low-density non-crystalline InGaZnO4 (mass density 5.24 g/cm³), O atom (bonded to 1 In, 1 Ga and 1 Zn; 3.76 Å from the defect) at interstitial H (charge +1; as a hydroxyl; nearest metals Ga at 2.5 Å, Zn at 2.7 Å, In at 2.9 Å, Ga at 3.0 Å and In at 3.0 Å) by r²SCAN (remark: such values missed their lab check; a learned potential made the glass) -> ¹⁷O quadrupole coupling C_Q (eQV_zz/h) 4.68 MHz, ηQ 0.70